Simulation summary

HSE12s gives ZrHf4C5 (No. 139) a calculated band gap of 0.00 eV.
optB88-vdW predicts that a two-dimensional (2D) nanosheet of WNbS2Se2 (No. 12) (2 layers) has a vacuum work function of 5.80 eV.
LAK predicts that Zn12CuAg3 (No. 123) has a N(E) within ~0.4 eV of EF of 0.246 states/eV per atom.
r²SCAN predicts that P_O (site 4 of 4) in VSrSi2O7 (No. 63) (1 in 28) has a length of lattice vector a of 5.362 Å, a lattice constant b of 15.05 Å, a unit-cell edge length c of 7.065 Å, a mean nearest-neighbor distance dNN of the dopant site of 2.143 Å and a relative change in mean atomic volume of 4.562 %.
MS0 gives GaLaSe2 (No. 26) an average electron effective mass of 0.48 m_0.
r2SCAN+D3(BJ)-ATM gives neutral Va_Au (next to 3 Al, 3 Au and 3 Ga) in Al2GaAu3 (No. 11) (24-atom cell, from the pure elements) an energy of formation of 1.11 eV.
HSE06 gives HfTiSi2O8 (Immm) a calculated maximum gap around the Fermi energy of 3.014 eV and a calculated energy of the lowest unoccupied state relative to the highest occupied state of 3.014 eV.
r²SCAN predicts that a neutral Ag vacancy (8-fold site) in FeAg3F7 (Cmmm) (33-atom cell) (remark: not the ground state) has a N(E) within ~0.4 eV of EF of 0.262 states/eV per atom, a DOS spin polarization near EF of 79.94 %, a net μ_spin per cell of 11 Bohr magnetons and a largest single-site spin moment (m_max) of 4.138 Bohr magnetons.